Computed values

crystal & case & theory & μ(R = 0.8 Å) [D] & μ(R = 0.9 Å) [D] & μ(R = 1 Å) [D] & μ(R = 1.1 Å) [D] & μ(R = 1.2 Å) [D] & μ(R = 1.3 Å) [D] \\
\hline
isolated neutral In–Cs atom pair & lowest state found, a positive value means Cs is the positive end of the dipole & scalar-relativistic r2SCAN & -1.41 & 0.40 & 2.51 & 3.92 & 4.89 & 5.58 \\